Simulation summary

1. Mo in Im-3m, Si_Mo-H_i pair, 108 atoms in the defect-free supercell: RPBE on rescaled r2SCAN geometries (remark: not checked against measurements) binding energy (of the most stable configuration found, positive if they attract) 0.039 eV
2. Cu in Fm-3m, ordered alloy with Ta on 1 of 16 Cu sites, neutral Cu15Ta cell of symmetry Im-3m, in tension along [110], other stresses relaxed: RPBE true tensile stress (at 8.1% tensile strain) 3.51 GPa, true tensile stress (at 8.8% tensile strain) 3.36 GPa, true tensile stress (at 10% tensile strain) 2.65 GPa